Simulation summary

crystal, case, theory, remark, result
Ru(dmbd) adsorbed on Ru(0001), "dmbd: 2,3-dimethylbutadiene", r²SCAN+rVV10//rev-vdW-DF2, the same calculation in rev-vdW-DF2 missed its lab check, formation energy w.r.t. Ru(s) + CH₄(g) + H₂(g) 5.17 eV
one Cl atom replacing one O atom in a-In₂O₃, "O site whose first shell was In at 2.05, 2.11, 2.20 and 2.23 Å, electron chemical potential at the CBM, atomic chemical potentials set by ½Cl₂ and ½O₂", DD-PBE0, "a learned potential made the glass; not checked against measurements; one site in one model; the ion has left its site, so it's more like an interstitial near a neutral vacancy", energy of formation for charge state -1 3.72 eV
N vacancy near the pseudomorphic Al₀.₂₅Ga₀.₇₅N/GaN(0001) interface, "4.2 Å into the GaN from interface 1, the Ga face, (0001), of GaN against Al0.25Ga0.75N, at a site bonded to 4 Ga, Fermi level at the VBM of GaN, against N2 molecules", DFT-HSE06, one site in one model; not checked against measurements, formation energy for a defect charge of +3 0.13 eV; formation energy for a defect charge of +2 0.66 eV; formation energy for a defect charge of +1 1.08 eV; formation energy for a defect charge of 0 4.18 eV; formation energy for a defect charge of -1 7.35 eV
Ti(CH3)(NH3)Cp2 adsorbed on N/Ti-terminated TiN(100), -, rev-vdW-DF2, this method missed its lab check, "E_form using solid Ti and CH₄, NH₃ and H₂ gases as references 9.63 eV"